crystal, symmetry, method, remark, energy difference ΔE with respect to the Pm arrangement having 62% dissimilar-atom pairs [meV per atom]
In₄NPAs₂, "P1, #1", WC, doubtful: it includes the strain energy of another functional's geometry, 4.767